DFT results

We ran DFT-HSE06 on an N dangling bond (backed by two Ga and one Al) with added F near the interface of Si3N4 on the polar faces of Al0.25Ga0.75N (1.0 Å into the Al0.25Ga0.75N from interface 2, the N face, (000-1), of Al0.25Ga0.75N against Si3N4) (remark: one site in one model; shallow levels aren't counted; a lower structure may be missing; the passivant doesn't stay bonded at the defect; the defect moves or rebonds away from this site; a nearby site is lower; a lower state of another sort isn't counted; its depth differs with its charge) and found that its thermodynamically stable charge state for E_F at the Al0.25Ga0.75N valence band maximum is 0.00 e and its lowest-energy charge state with the Fermi level at the Al0.25Ga0.75N CBM is -2 e.